Computed values

Ta2Sn (I4/mmm), (103) surface
functional: r2SCAN
surface formation energy: 1.9 J/m2

Cs12SrHg11Sb12Se36 (Cm), (010) surface
functional: r2SCAN
surface formation energy: 0.2 J/m2

Co4RuGa (C2/m), (310) surface plane
functional: r2SCAN
surface formation energy: 2.0 J/m2

La5Au2 (C2/c), (310) surface plane
functional: r2SCAN
remark: perhaps lowered by a distortion
surface formation energy: 0.9 J/m2

HfTaV4 (F-43m), (331) surface plane
functional: r2SCAN
surface formation energy: 2.4 J/m2

K2NiF4-type dicalcium silicate, (001) surface plane
functional: r2SCAN+U
surface formation energy: 0.9 J/m2

HfAl2Ge (I-4m2), (001) surface plane
functional: r2SCAN+rVV10
surface formation energy: 1.7 J/m2

Be2PbSiP4 (I-4), (114) surface plane
functional: r2SCAN
surface formation energy: 0.9 J/m2

Pd3CuGa (Cmmm), (010) surface plane
functional: r2SCAN
surface formation energy: 1.5 J/m2

L12 YPt3 (Pm-3m), (110) surface
functional: r2SCAN
surface formation energy: 1.9 J/m2

LiAgTiF6 (P321), (11-20) surface plane
functional: r2SCAN
surface formation energy: 0.2 J/m2

Ti2CuSi2 (C2/m), (311) surface
functional: r2SCAN
surface formation energy: 1.9 J/m2

MgZnSn (P6_3mc), (11-22) surface plane
functional: r2SCAN
surface formation energy: 0.7 J/m2

ordered Zr0.75Ti0.25N (R-3m), (01-18) surface plane
functional: r2SCAN
surface formation energy: 1.5 J/m2

La2S3 (Pnma), (201) surface
functional: r2SCAN
surface formation energy: 0.7 J/m2

Sr2Si5N8 (Pmn2_1), (112) surface plane
functional: r2SCAN
remark: may be polar
surface formation energy: 2.1 J/m2

Sr4Nb5O15 (C2/m), (40-1) surface plane
functional: r2SCAN
surface formation energy: 1.2 J/m2

Hf7TiO16 (P-1), (11-3) surface
functional: r2SCAN
surface formation energy: 1.2 J/m2

Ta2V3Mn (R-3m), (12-32) surface plane, no spin
functional: PBEsol
surface formation energy: 3.5 J/m2

Zr6ZnIn5 (Cmmm), (100) surface plane
functional: r2SCAN
surface formation energy: 1.4 J/m2

Mg4Ti5SiO16 (Cm), (101) surface plane
functional: r2SCAN
surface formation energy: 1.1 J/m2

Sc2GeN (P63/mmc), (10-11) surface
functional: PBEsol
surface formation energy: 1.6 J/m2

Y6C2N (C2/m), (20-1) surface plane
functional: LDA
surface formation energy: 0.9 J/m2

HfTi5C3 (C2/m), (111) surface plane
functional: r2SCAN
surface formation energy: 2.5 J/m2

NdMg2Ga4 (Immm), (015) surface plane
functional: r2SCAN
surface formation energy: 0.9 J/m2

TiSnS3 (Pnma), (101) surface plane
functional: r2SCAN+rVV10
surface formation energy: 0.3 J/m2

rhombohedral BiAlO3, (11-20) surface plane
functional: r2SCAN+rVV10
remark: perhaps lowered by a distortion
surface formation energy: 1.5 J/m2

ordered CdTe0.2Se0.8 (I-4m2), (001) surface plane
functional: r2SCAN
surface formation energy: 0.4 J/m2

PtBrCl (R-3m), (10-11) surface plane
functional: r2SCAN+rVV10
surface formation energy: 0.1 J/m2

SrBiO3 (P2_1/c), (010) surface plane
functional: r2SCAN+rVV10
surface formation energy: 0.9 J/m2

NaZr2(PO4)3 (R-3c), (11-26) surface
functional: r2SCAN
remark: perhaps lowered by a distortion
surface formation energy: 1.1 J/m2

ZrCu (Cm), (22-1) surface plane
functional: r2SCAN
surface formation energy: 1.7 J/m2